Simulation summary

* MoO2Br2, sheet: PBE electron affinity 5.53 eV
* WMoTe4, nanosheet: PW91 electron affinity 3.87 eV
* InS, nanosheet, +1.2% uniaxial strain along a shortest lattice vector: PBEsol electron affinity 4.57 eV
* BiSbTe3, nanosheet: PBE+D3(BJ) electron affinity 4.23 eV
* NiH2O2, sheet: MS2 electron affinity 1.17 eV
* SbP, nanosheet: HSE06@PBE (remark: doubtful: the step to a band edge, which was taken from another method's bands, may not hold here) electron affinity 3.49 eV
* Mo2SSe3, nanosheet: PBE (remark: doubtful) electron affinity 3.83 eV
* ZrSe2, sheet: PBE electron affinity 5.13 eV
* Bi2S3, nanosheet: PBE electron affinity 5.37 eV
* YCl3, nanosheet, +0.75% biaxial strain in its plane: HSE06@PBE electron affinity 2.62 eV
* BSb, sheet: r2SCAN+D3(BJ) electron affinity 4.21 eV
* H2MnO2, sheet, -1% biaxial strain in its plane: PBEsol electron affinity 1.69 eV
* GeSSe, nanosheet: r2SCAN electron affinity 5.80 eV
* WSe2, sheet, +1% biaxial strain in its plane: r2SCAN+rVV10 electron affinity 3.83 eV
* WTe2, nanosheet, -1% biaxial strain in its plane: optB86b-vdW electron affinity 3.60 eV
* ScGe2SbS5, nanosheet, -1% biaxial strain in its plane: PBE (remark: doubtful) electron affinity 5.46 eV
* Cd2SSe, sheet: HSE06 electron affinity 4.10 eV
* Sn2SeTe, nanosheet, +1% biaxial strain in its plane: HSE06@PBE (remark: doubtful: the k-points may have missed a band edge, or a crossing of bands) electron affinity 3.28 eV
* Bi4Te3Se3, nanosheet, +1.5% biaxial strain in its plane: HSE06@PBE electron affinity 4.82 eV
* HfSSe, sheet, +2.4% biaxial strain in its plane: PW91 (remark: doubtful) electron affinity 4.99 eV
* PtZrSnSe6, sheet: HSEsol electron affinity 4.85 eV
* GeSc2Te4, nanosheet, +2.4% uniaxial strain along a shortest lattice vector: PBEsol electron affinity 4.57 eV
* Sb2Se2Te, sheet, +3% biaxial strain in its plane: LAK (remark: doubtful) electron affinity 5.24 eV
* Al4TeSe2S, sheet, +4% uniaxial strain in its plane, at right angles to a shortest lattice vector: PBEsol (remark: doubtful) electron affinity 3.99 eV